First-principles data

Formula & Symmetry & Case & Functional & Remark & Result & measured \\
\hline
orthorhombic Ni2IrLa2 & Immm & - & DFT-r2SCAN & - & lattice constant a 4.595 Å; unit-cell edge length b 4.943 Å; cell length c 8.662 Å; volumetric mass density 9.916 g/cc; average nearest-neighbor distance 2.654 Å & - \\
rhombohedral In5NP2As2 & R3m & - & DFT-r2SCAN & - & lattice constant a 4.110 Å; cell length c 50.58 Å; volumetric mass density 5.385 g/cc; average nearest-neighbor distance 2.464 Å; minimum first-shell distance around In 2.163 Å; first-shell In bond distance (max.) 2.631 Å & - \\
trigonal MgBa2F6 & P-3m1 & - & DFT-r2SCAN & - & lattice constant a 5.747 Å; cell length c 4.491 Å; volumetric mass density 5.338 g/cc; average nearest-neighbor distance 2.156 Å & - \\
tetragonal AgHfSc4 & P4/mmm & - & DFT-r2SCAN & - & lattice constant a 3.225 Å; cell length c 13.21 Å; volumetric mass density 5.635 g/cc; average nearest-neighbor distance 3.066 Å & - \\
GaAl3As3Sb & P3m1 & -2.4% biaxial strain in the (0001) plane & DFT-HSE06 & - & lattice constant a 3.995 Å; cell length c 13.64 Å; volumetric mass density 4.380 g/cc; average nearest-neighbor distance 2.465 Å; minimum first-shell distance around Sb 2.556 Å; first-shell Sb bond distance (max.) 2.652 Å & - \\
rhombohedral Al2In3AsSb4 & R3m & -1.5% biaxial strain in the (0001) plane & DFT-r2SCAN & - & lattice constant a 4.400 Å; cell length c 55.10 Å; volumetric mass density 5.179 g/cc; average nearest-neighbor distance 2.668 Å; minimum first-shell distance around In 2.678 Å; first-shell In bond distance (max.) 2.827 Å & - \\
monoclinic Cd6Te5Se & Cm & - & DFT-HSE06 & - & lattice constant a 22.68 Å; unit-cell edge length b 4.592 Å; cell length c 7.945 Å; volumetric mass density 5.624 g/cc; average nearest-neighbor distance 2.781 Å; conventional-cell β 96.66 degrees & - \\
cubic MgSiF6 & Fm-3m & - & DFT-PBEsol & - & lattice constant a 7.338 Å; volumetric mass density 2.797 g/cc; average nearest-neighbor distance 1.732 Å & - \\
cubic Ni4PdCr & F-43m & - & DFT-r2SCAN & not the ground state & lattice constant a 6.618 Å; volumetric mass density 9.009 g/cc; average nearest-neighbor distance 2.468 Å; average distance from Ni to its 6 nearest neighbors 2.340 Å & - \\
GeSi5N8 & F-43m & +1.6% uniaxial strain along [111] & DFT-r2SCAN & - & lattice constant a 7.842 Å; volumetric mass density 4.479 g/cc; average nearest-neighbor distance 1.838 Å; minimum first-shell distance around Ge 1.849 Å; first-shell Ge bond distance (max.) 1.869 Å; average Poisson strain -0.144 % & - \\
triclinic ZnCu2GeTe2Se2 & P1 & - & DFT-r2SCAN & - & lattice constant a 5.810 Å; unit-cell edge length b 5.812 Å; cell length c 7.059 Å; volumetric mass density 5.775 g/cc; average nearest-neighbor distance 2.455 Å & - \\
Mo2SSe2Te & Pm & - & HSE06+D3 & - & lattice constant a 5.673 Å; unit-cell edge length b 3.284 Å; cell length c 6.884 Å; volumetric mass density 6.811 g/cc; average nearest-neighbor distance 2.478 Å; conventional-cell β 104.4 degrees & - \\
tetragonal Ta3Ti3C4N2 & P4mm & - & DFT-r2SCAN & - & lattice constant a 3.095 Å; cell length c 13.12 Å; volumetric mass density 10.07 g/cc; average nearest-neighbor distance 2.166 Å & - \\
Mg3ZnO4 & Pmmm & +2.4% biaxial strain in the (001) plane & DFT-r2SCAN & - & lattice constant a 3.056 Å; unit-cell edge length b 4.315 Å; cell length c 5.895 Å; volumetric mass density 4.321 g/cc; average nearest-neighbor distance 2.117 Å; minimum first-shell distance around Mg 2.101 Å & - \\
orthorhombic PbO & Imm2 & +1.6% biaxial strain in the (001) plane & DFT-r2SCAN & - & lattice constant a 3.629 Å; unit-cell edge length b 14.09 Å; cell length c 4.728 Å; volumetric mass density 9.199 g/cc; average nearest-neighbor distance 2.280 Å; minimum first-shell distance around Pb 2.258 Å & unstrained PbO (phase not stated): density 9.3 g/cm³ \\
CaAl2Ge2 & C2/m & - & DFT-r2SCAN & - & lattice constant a 7.220 Å; unit-cell edge length b 4.170 Å; cell length c 7.150 Å; volumetric mass density 3.692 g/cc; average nearest-neighbor distance 2.637 Å; average distance from Al to its 4 nearest neighbors 2.556 Å & - \\
Nb3S2 & I4/mmm & - & r2SCAN+D3(BJ) & - & lattice constant a 3.333 Å; cell length c 15.21 Å; volumetric mass density 6.739 g/cc; average nearest-neighbor distance 2.552 Å; average distance from Nb to its 8 nearest neighbors 2.747 Å & - \\
delafossite AlAgO2 & R-3m & - & DFT-r2SCAN & - & lattice constant a 2.879 Å; cell length c 18.38 Å; volumetric mass density 6.299 g/cc; average nearest-neighbor distance 1.965 Å; average distance from Al to its 6 nearest neighbors 1.917 Å & a = 2.89, c = 18.27 Å \\
rhombohedral Ti3ZrS8 & R-3m & - & DFT-r2SCAN & - & lattice constant a 6.966 Å; cell length c 17.77 Å; volumetric mass density 3.277 g/cc; average nearest-neighbor distance 2.445 Å; minimum first-shell distance around Zr 2.550 Å; first-shell Zr bond distance (max.) 2.550 Å & - \\
orthorhombic Cu2GeS3 & Imm2 & +2.4% uniaxial strain along [001] & DFT-r2SCAN & - & lattice constant a 3.707 Å; unit-cell edge length b 11.03 Å; cell length c 5.403 Å; volumetric mass density 4.450 g/cc; average nearest-neighbor distance 2.251 Å; minimum first-shell distance around Cu 2.281 Å & unstrained Cu2GeS3 (β, cubic, F-43m): density 4.36 g/cm³ (calculated from X-ray cell) \\
tetragonal Al2InP2As & I-4m2 & -2.4% uniaxial strain along [110] & DFT-r2SCAN & - & lattice constant a 3.981 Å; cell length c 17.21 Å; volumetric mass density 3.723 g/cc; average nearest-neighbor distance 2.419 Å; minimum first-shell distance around Al 2.382 Å; first-shell Al bond distance (max.) 2.450 Å & - \\
orthorhombic HgCdMgTe3 & Imm2 & - & DFT-r2SCAN & - & lattice constant a 4.632 Å; unit-cell edge length b 4.632 Å; cell length c 19.48 Å; volumetric mass density 5.722 g/cc; average nearest-neighbor distance 2.818 Å & - \\
CsCl-type RuSi & - & - & DFT-r2SCAN & - & lattice constant a 2.913 Å; volumetric mass density 8.676 g/cc; average nearest-neighbor distance 2.523 Å; minimum first-shell distance around Si 2.523 Å; first-shell Si bond distance (max.) 2.523 Å & a = 2.9 Å (α, CsCl type), density 8.5 g/cm³ (β, B2) \\
tetragonal Sn3Si7 & I-4m2 & - & DFT-r2SCAN & - & lattice constant a 4.059 Å; cell length c 29.17 Å; volumetric mass density 3.821 g/cc; average nearest-neighbor distance 2.471 Å; minimum first-shell distance around Sn 2.561 Å; first-shell Sn bond distance (max.) 2.740 Å & - \\